Computed values

Compound & Space group & Functional & Real dielectric function ε$_1$(633 nm) & Imaginary dielectric function ε$_2$(633 nm) \\
\hline
orthorhombic TaRh$_6$Pt$_5$ & Cmmm, #65 & DFT (r2SCAN) & -17 & 28 \\